Calculated properties

Task: estimate the GGA-PBE result for Fe1 Li1 Nb1 O4 (Imma) (ε_[100] = +2.4%, uniaxial).
Answer: net magnetization 0.57 μ_B/atom

Q: What does GGA-PBEsol give for anatase vanadium(IV) oxide (I4_1/amd) (in the TiO2 lattice)?
A: The net magnetization is 0.33 μ_B/atom.